At the r2SCAN+U level, the (130) surface of MgCr2O4 (space group Cmcm) (ending in O over Mg) shows an out-of-plane displacement of outer oxygen atoms (positive away from the slab centre) of 0.06 angstrom. At the DFT-r2SCAN level, a (001)-oriented surface of NbPS (space group #71) (S termination above Nb) shows an out-of-plane displacement of outer sulfur atoms (positive away from the slab centre) of -0.28 angstrom. According to DFT-r2SCAN, the (10-10) surface of Hf2InC MAX phase (space group P63/mmc) (ending in In (out of Hf2In) over 2 Hf (out of Hf2In) and 2 C) has an out-of-plane displacement of outer indium atoms (positive away from the slab centre) of -0.11 angstrom. At the DFT-r2SCAN level, the (110) surface of C15 LaRh2 (space group Fd-3m) (ending in half a plane of Rh over LaRh) shows an out-of-plane displacement of outer rhodium atoms (positive away from the slab centre) of -0.21 angstrom. At the DFT-r2SCAN level, a (110)-oriented surface of antifluorite magnesium silicide (half a plane of Mg₂Si termination above Mg₂Si) shows an out-of-plane displacement of outer magnesium atoms (positive away from the slab centre) of -0.12 angstrom and an out-of-plane displacement of outer silicon atoms (positive away from the slab centre) of 0.02 angstrom. According to DFT-r2SCAN, a (110)-oriented surface of indium disilicate (space group #227) (half a plane of InSi termination above 2 O) has an out-of-plane displacement of outer silicon atoms (positive away from the slab centre) of -1.59 angstrom and an out-of-plane displacement of outer indium atoms (positive away from the slab centre) of 0.26 angstrom. At the DFT-r2SCAN level, the (001) surface of CrB-type SrSi (space group Cmcm) (ending in SrSi over SrSi) shows an out-of-plane displacement of outer strontium atoms (positive away from the slab centre) of 0.28 angstrom and an out-of-plane displacement of outer silicon atoms (positive away from the slab centre) of -0.03 angstrom. At the r2SCAN+rVV10 level, a (100)-oriented surface of potassium cadmium trichloride (space group #62) (Cl termination above K) shows an out-of-plane displacement of outer chlorine atoms (positive away from the slab centre) of -0.05 angstrom. At the DFT-r2SCAN level, a (103)-oriented surface of Ba₂IrO₄ (space group #142) (BaO₂ termination above Ir) shows an out-of-plane displacement of outer oxygen atoms (positive away from the slab centre) of -0.07 angstrom and an out-of-plane displacement of outer barium atoms (positive away from the slab centre) of -0.11 angstrom. According to DFT-r2SCAN, a (101)-oriented surface of alpha-diniobium carbide (space group #62) (Nb termination above Nb and Nb) has an out-of-plane displacement of outer niobium atoms (positive away from the slab centre) of -0.16 angstrom. According to DFT-r2SCAN, a (111̄)-oriented surface of Ca₃IrLa (space group #12) (Ca termination above Ca and CaLa) has an out-of-plane displacement of outer calcium atoms (positive away from the slab centre) of 0.01 angstrom. According to DFT-r2SCAN, a (021)-oriented surface of OSc₄Y (space group #63) (Sc termination above Sc and ScO) has an out-of-plane displacement of outer scandium atoms (positive away from the slab centre) of 0.06 angstrom. At the DFT-r2SCAN level, a (0001)-oriented surface of Ge₃Y₅ (space group #193) (half a plane of Y termination above Y₃Ge₃) shows an out-of-plane displacement of outer yttrium atoms (positive away from the slab centre) of -0.16 angstrom. At the r2SCAN+rVV10 level, a (001)-oriented surface of Bi₄Ca₂HfSc (space group #10) (half a plane of Ca termination above 2 Bi) shows an out-of-plane displacement of outer calcium atoms (positive away from the slab centre) of -0.52 angstrom. According to DFT-r2SCAN, a (101)-oriented surface of strontium orthoplumbate (space group #55) (O termination above O) has an out-of-plane displacement of outer oxygen atoms (positive away from the slab centre) of -0.61 angstrom. At the r2SCAN+rVV10 level, a (100)-oriented surface of HgMg₂Se₅Zn₂ (space group #119) (HgMg2Se5Zn2 termination above HgMg2Se5Zn2) shows an out-of-plane displacement of outer mercury atoms (positive away from the slab centre) of -0.55 angstrom, an out-of-plane displacement of outer magnesium atoms (positive away from the slab centre) of -0.38 angstrom and an out-of-plane displacement of outer zinc atoms (positive away from the slab centre) of -0.51 angstrom.